First-principles data

Q: What does DFT-PBEsol give for Sb substituting for Bi (site 1 of 2) in Ba2Bi2O7 (Imma) (1 in 8)?
A: The substitutional energy is -2.04 eV.

Task: estimate the PET-OMAD-S (machine-learned potential) result for the (0 1 0) C2La6N surface (C2/m) (3.6 Å film).
Answer: specific surface energy 0.66 J m⁻²

Task: estimate the DFT-PBEsol result for the (1 0 0) FeO6Sb2 surface (P42/mnm) (7.0 Å film).
Answer: specific surface energy 1.09 J m⁻²

Q: What does DFT (LDA) give for Mo4As5P (Cm) (remark: doubtful: it includes the strain energy of another functional's geometry)?
A: The ΔH_mix relative to Mo2P3 (P-6m2) and Mo2As3 (P-6m2) is 20.26 meV/atom.